| formula | case | method | mean distance to the nearest neighbour [Å] | mean distance from the Sc site to its 6 nearest neighbours [Å] |
|---|---|---|---|---|
| cubic ScN | cell parameters taken from HfN | DFT (PBEsol) | 2.245 | 2.245 |